Compound  Symmetry  Theory  Conduction-band effective mass [m0]
tetragonal NaPuMoO$_{4}$(SeO$_{4}$)  I$\bar{4}$  r²SCAN  2.30